Calculations on the reaction [CH3O3S]* + MoO2Cl2 → Cl* + [CH3O3S]MoO2Cl at a full inhibitor layer of methanesulfonic acid (bound by MeSO3H + OH* → CH3SO3* + H2O; 3.4 per nm²), less one molecule per cell, on amorphous SiO2 surface with an OH density of 4.1 nm⁻² (simulation cell cross-section 1.45 nm²) with rev-vdW-DF2//r2SCAN+rVV10 (remark: not checked against measurements; one patch of a glass that a learned potential made; the slab has a lower form) yield a saddle-point energy relative to the isolated reactants of 0.92 eV, an energy barrier with respect to the adsorbed state of 1.52 eV, a final-state energy with products adsorbed, relative to reactants at infinite separation of -0.30 eV and a reaction energy from the separated reactants to the separated products of 0.46 eV.